Task: estimate the HSE06 hybrid DFT result for LiAgCdGeSe3Te in P1, triclinic.
Answer: calculated bandgap energy 1.44 eV

Task: estimate the MACE-MPA-0 (machine-learned potential) result for Pb at the Mo position (Pb_Mo) in TiNbMo2 in P4/mmm, tetragonal (1/16 substitution).
Answer: energy of substitution 0.25 eV

Task: estimate the DFT-LDA result for WHfTe3S in Cm, monoclinic (remark: doubtful: it includes the strain energy of another functional's geometry).
Answer: WHfTe4–WHfS4 mixing energy (Cm endmembers as reference) 25.51 meV/atom

Q: What does r2SCAN meta-GGA give for BaSr3N2FBr in P2/m?
A: The enthalpy of formation is -1.81 eV/atom.

Q: What does SCAN give for Al2GeO5(001) in Cmcm, orthorhombic (14.2 Å thin film)?
A: The electron affinity (EA) is 4.31 eV.

Task: estimate the rev-vdW-DF2 result for TlCuSe in P4/nmm, tetragonal.
Answer: volume per atom 22.6 Å3/atom

Q: What does r2SCAN meta-GGA give for Ti3VCN3 in R3m?
A: The cell length a is 2.981 Å and the lattice constant c is 29.24 Å.

Q: What does DD-r²SCANH give for Zn2HfO4 in Imma, orthorhombic?
A: The calculated widest DOS gap near the Fermi level E_F is 4.788 eV and the calculated HOMO-LUMO gap is 4.788 eV.